Within r²SCAN+rVV10, the 5-cation-layer free-standing (10-10) slab of hexagonal wurtzite ZnO (P63mc) (clean surface) (remark: not checked against measurements) is found to have a mean bond length in cation plane 1 from each surface, averaged over both sides of 1.922 Å, a mean bond length in cation plane 2 from each surface, averaged over both sides of 1.969 Å and a mean bond length in cation plane 3 from each surface, averaged over both sides of 1.969 Å. Within harmonic transition-state theory on optB88-vdW//rev-vdW-DF2, *Ru(OH) → *RuO + *H over Ru(0001) (remark: the same calculation in rev-vdW-DF2 missed its lab check on barriers) is found to have a log10 of the rate constant of the forward reaction in s⁻¹ at 200 °C of -0.6, a log10 of the rate constant of the forward reaction in s⁻¹ at 300 °C of 1.6, a log10 of the rate constant of the forward reaction in s⁻¹ at 400 °C of 3.1 and a log₁₀(k_−1/s⁻¹), reverse step, per site with θ = 1 for each reacting adsorbate, T = 300 °C of 2.8. Within r²SCAN, a free-standing 5.06 nm thick (110) film of Cu (Fm-3m) (40 atomic layers, 300 K, current along [001]) (remark: not checked against measurements) is found to have a width-normalized ballistic conductance of 64.4 G₀/nm, a Sharvin conductance per unit cross section GSh/A of 0.987 ×10¹⁵ S/m², a per-area ballistic conductance ratio (G/A)/(G/A)_bulk of 0.892 and a relative conductivity σ/σ_bulk (constant-τ approximation, same τ for both) of 0.819. Within rev-vdW-DF2, an ordered monolayer of the thiol C12H10S (R-SH → RS* + H*, R = biphenyl-4-yl, H* on a surface anion) on clean TiO2 anatase (101) (2.58 molecules per square nanometre, with 1 in the computational cell) (remark: this kind of calculation missed its lab check; such changes were mostly too negative) is found to have a work function change upon coating (vacuum level shift, no band bending) of -0.42 eV. Within r²SCAN+rVV10, the band of the antisymmetric stretch of H bonded to Ge and Si (one mode per cell) at the reacting site after the step Cl* + H* → HCl(g) (with both atoms from the first of two neighbouring top atoms that aren't dimerised (SiH-Cl and GeH-H); each site atom also has an outer H) on otherwise H-covered Si(001)-2×1 (2.4 nm² cell) (remark: not checked against measurements; this method's intensities are noisy on Si and Ge, and weak ones by twofold or more; the product may have lower forms) is found to have an out-of-plane IR intensity per cell of 7.4 km/mol. the N–Ne pair (neutral atoms, isolated) (lowest-energy electronic solution found, head-on encounter, energy as ECM) was studied in scalar-relativistic CCSD(T) (remark: not checked against measurements), where its closest-approach distance at 1 eV equals 1.877 Å, its closest-approach distance at 3 eV equals 1.592 Å, its closest-approach distance at 10 eV equals 1.120 Å, its closest-approach distance at 30 eV equals 0.841 Å, its closest-approach distance at 100 eV equals 0.614 Å and its closest-approach distance at 300 eV equals 0.4365 Å. Within ωB97M-V//r²SCAN+rVV10, the reaction AlH* + F* + H2(g) → AlH2* + HF(g) at a top Al atom (originally bonded to 3 F and 3 O) on fluorine-passivated α-Al2O3(0001) with 10.2 fluorine atoms per nm² (surface: rebuilt, cell area: 1.37 nm²) (remark: not checked against measurements; a state may be metastable; the starting site has a lower form; the surface has many rebuilt forms, and lower ones may exist) is found to have a ligand-uptake reaction energy of 2.75 eV. AlMe2Cl adsorbed on bare W(110) (coverage 0.88 per nm², intact) was studied in r²SCAN+rVV10 (remark: at best metastable, as a reacted form is lower in r2SCAN+rVV10), where its Bader net charge on the adsorbed molecule or its fragments equals -0.02 e and its change in surface work function due to the adsorbate equals -0.34 eV. the gas-phase insertion Si(CH3)3(N(CH3)2) + SiH2 → CH3N(CH3)Si(CH3)2SiH2CH3 was studied in CCSD(T)//ωB97X-D3(BJ), where its enthalpy of reaction at 298 K equals -209.1 kJ/mol. Within r²SCAN+rVV10 on rev-vdW-DF2 geometries, an ordered monolayer of the alkyne C14H26 (R-C≡CH → RCC* + ½ H2, R = dodecyl) on clean TiN(100) surface (remark: this kind of calculation missed its lab check) is found to have a SAM packing density with the lowest energy per adsorbate (3.2 vs 3.74 vs 4.48) of 3.20 molecules/nm². An O atom (bonded to 1 In, 2 Ga and 1 Zn; 3.96 Å from the defect) at interstitial H (charge -1; as H on metal; nearest metals Ga at 1.9 Å, In at 1.9 Å, Ga at 3.2 Å, Ga at 3.2 Å and Ga at 3.4 Å) in non-crystalline InGaZnO4 was studied in r²SCAN (remark: not checked against measurements; a learned potential made the glass; usually not the lowest form at this charge; includes a lasting rearrangement of the glass; without the cell's charged background, about 0.2 eV higher per unit of positive charge; with the core hole its sign may differ), where its O 1s binding energy shift in the initial-state approximation, relative to the O mean in the pristine film equals 0.81 eV and its change in the atom's initial-state O 1s binding energy on introducing the defect equals 0.05 eV. YCu2Si2 (I4/mmm) was studied in TASK (remark: not checked against measurements), where its ρ₀λ product along a (constant mean free path approximation) equals 17.6 ×10⁻¹⁶ Ω m², its ρ₀λ product along c (constant mean free path approximation) equals 15.0 ×10⁻¹⁶ Ω m² and its directionally averaged resistivity–mean free path product, constant-λ approximation equals 16.6 ×10⁻¹⁶ Ω m². Within rev-vdW-DF2, CN/HfN(100), Hf/N-terminated surface (cell cross-section 1.03 nm^2) (remark: not checked against measurements) is found to have an average formation energy ΔE_form per adsorbed species at 1.0 adsorbates/nm², with gaseous CH4, NH3 and H2 as references of 1.36 eV, an average formation energy ΔE_form per adsorbed species at 2.9 adsorbates/nm², with gaseous CH4, NH3 and H2 as references of 1.44 eV, an average formation energy ΔE_form per adsorbed species at 3.9 adsorbates/nm², with gaseous CH4, NH3 and H2 as references of 1.47 eV, an average formation energy ΔE_form per adsorbed species at 4.9 adsorbates/nm², with gaseous CH4, NH3 and H2 as references of 1.53 eV, an average formation energy ΔE_form per adsorbed species at 5.8 adsorbates/nm², with gaseous CH4, NH3 and H2 as references of 1.61 eV and an average formation energy ΔE_form per adsorbed species at 6.8 adsorbates/nm², with gaseous CH4, NH3 and H2 as references of 1.74 eV. Within r²SCAN+rVV10, a surface N atom (bonded to N and 2 Si; 1.9 Å below the adsorbate-free surface's top heavy atom) beside adsorbed atomic O on clean (0001) surface of β-Si3N4 (adsorbed at an areal density of 0.67/nm²) (remark: the surface is metastable, as it has a lower form; a bond of the surface opens) is found to have an interatomic distance between bonded N atoms of 1.41 Å, a d_min(N–Si) of 1.71 Å and a largest bonded N–Si distance of 1.72 Å. the reaction of adsorbed Cp with adsorbed atomic O to form adsorbed cyclo[CCHCHCHCH] and adsorbed OH on Rh(211) was studied in r²SCAN+rVV10//rev-vdW-DF2 (remark: not checked against measurements; the slab's lower magnetic state isn't used), where its energy change of the surface reaction, each species adsorbed on its own equals -0.21 eV. Within r²SCAN, an O vacancy in amorphous In-Ga-Zn oxide (In:Ga:Zn = 3:1:1) (mean over O sites bonded to 2 In + 1 Ga + 1 Zn) (remark: a learned potential made the glass; not checked against measurements) is found to have an energy offset from the mean O site, q = +2 of -0.08 eV.